Calculated properties

C5H6N3NaO7 (space group No. 11), (101) facet, terminated by Na over H2N, from the bulk band edges by r2SCAN+rVV10 → ionization energy 6.51 eV
MgZn3S4 (space group Pm), (011) surface, ending in MgZnS2 over Zn2S2, from the bulk band edges by HSE06 → ionization energy 6.57 eV
Zn5Te4S (space group Imm2), (010) surface, ending in Te over Zn and ZnS, from the bulk band edges by r2SCAN+rVV10 → ionization energy 5.32 eV
ZnAg2F5 (space group No. 9), (001) facet, terminated by F over Ag, from the bulk band edges by r²SCAN → ionization energy 7.29 eV
Ba3BAsS7 (space group No. 62), (102) facet, terminated by 2 S over Ba2S2, from the bulk band edges by HSE06 → ionization energy 5.46 eV
alpha-AgF2 (space group No. 61), (001) facet, terminated by F over Ag, from the bulk band edges by HSE06 → ionization energy 8.63 eV
SrZnCr2O8 (space group R-3), (10-14) surface, ending in O over O, O, O and SrZnCr2, from the bulk band edges by HSE06 → ionization energy 9.00 eV
Cu3PSe3S (space group No. 8), (001) facet, terminated by half a plane of Cu over 2 Se, from the bulk band edges by HSE06 → ionization energy 4.89 eV
BiSrLi (space group No. 62), (101) facet, terminated by Li over Bi, from the bulk band edges by HSE06 → ionization energy 3.64 eV
VMnCa2O6 (space group No. 11), (12-1) facet, terminated by 2 O over O, from the bulk band edges by r2SCAN+U → ionization energy 5.99 eV
ZnMg5O6 (space group No. 12), (111) facet, terminated by Mg2O2 over MgZnO2, from the bulk band edges by HSE06 → ionization energy 5.97 eV
AlGeP (space group No. 156), (10-11) facet, terminated by Al over P, from the bulk band edges by HSE06 → ionization energy 5.80 eV
RuSr4O6 (space group No. 167), (01-12) facet, terminated by O over Sr, from the bulk band edges by r²SCAN → ionization energy 3.89 eV
ScGa3N4 (space group Cm), (010) surface, ending in ScGa3N4 over ScGa3N4, from the bulk band edges by r²SCAN → ionization energy 5.29 eV
MnSc2S4 (space group Fd-3m), (111) surface, ending in half a plane of Sc over Mn and 3 S, from the bulk band edges by r²SCAN → ionization energy 5.18 eV
CoMg5O6 (space group No. 12), (131) facet, terminated by CoMg5O6 over CoMg5O6, from the bulk band edges by r2SCAN+U → ionization energy 4.70 eV